| crystal | case | theory | shortest non-bonded In...C distance between molecules [Å] |
|---|---|---|---|
| solid In(C6H14NS)2Cl (C6H14NS has SMILES CN(C)CC(C)(C)[S-]) | molecular crystal, P212121, Z = 4 (primitive cell) | rev-vdW-DF2 | 4.31 |
| solid In2(C7H8NO)2(Me)4 (C7H8NO has SMILES CC([O-])c1ccccn1) | molecular crystal, space group P2/c, Z = 2 in the primitive cell, hypothetical structure based on the Ga analogue | rev-vdW-DF2 | 4.39 |